{"compound": "IrTi5Hf2Si8", "space_group": "#6", "system": "under biaxial strain of +3.6% in the (010) plane, other dimensions fixed", "method": "r²SCAN", "mean NN distance [Å]": 2.544, "shortest center-to-vertex distance in the Si coordination polyhedron [Å]": 2.420, "longest Si bond length in the first coordination shell [Å]": 3.144}
{"compound": "Co4SiGe3", "space_group": "#146", "system": "under biaxial strain of +3% in the (0001) plane, other dimensions fixed", "method": "GGA-PBE", "mean NN distance [Å]": 2.350, "shortest center-to-vertex distance in the Ge coordination polyhedron [Å]": 2.398, "longest Ge bond length in the first coordination shell [Å]": 2.966}